1. orthorhombic AlCuZr2 (space group Pmmm): MS-B86bl density of states within about 0.2 eV of the Fermi level 0.759 states/eV per atom, mean Fermi velocity 4.165 10⁵ m/s
2. orthorhombic Ga3La2Ni (space group Pmm2): BEEF-vdW density of states within about 0.2 eV of the Fermi level 0.808 states/eV per atom
3. tetragonal Ga3LaRh (space group I4mm): r²SCAN+rVV10+SOC density of states within about 0.2 eV of the Fermi level 0.549 states/eV per atom
4. cubic TeW3 (space group Pm-3n): LDA density of states within about 0.2 eV of the Fermi level 0.653 states/eV per atom, shear modulus (Hill average) 77.01 GPa, Young's modulus (Hill average) 210.2 GPa, elastic constant C11 410.1 GPa, elastic constant C12 182.6 GPa, elastic constant C44 59.04 GPa
5. monoclinic Cu2NiO4Pb (space group P2/m): PBEsol (remark: not the ground state) density of states within about 0.2 eV of the Fermi level 0.205 states/eV per atom, spin polarisation near the Fermi level 69.76 %, shear modulus (Hill average) 33.70 GPa, Young's modulus (Hill average) 92.62 GPa, largest spin moment on one atom 1.444 μB, Poisson's ratio (Hill average) 0.374
6. monoclinic Mo5NbZr2 (space group C2/m), on the lattice of Ti2NbMo5: optB86b-vdW density of states within about 0.2 eV of the Fermi level 0.809 states/eV per atom
7. monoclinic Co2Fe3 (space group C2/m), +2.4% biaxial strain in the (001) plane: LDA density of states within about 0.2 eV of the Fermi level 0.945 states/eV per atom, spin polarisation near the Fermi level -58.60 %, largest spin moment on one atom 2.563 μB
8. trigonal Ag3AuInSn (space group P3m1), on the lattice of Pd3AuInSn: PBEsol density of states within about 0.2 eV of the Fermi level 0.306 states/eV per atom, Drude plasma energy (mean over directions) 7.011 eV, Drude plasma energy (in the basal plane) 7.200 eV, Drude plasma energy (along c) 6.617 eV, resistivity times mean free path, ρλ (mean over directions) 11.08 10⁻¹⁶ Ω m², resistivity times mean free path, ρλ (in the basal plane) 10.62 10⁻¹⁶ Ω m²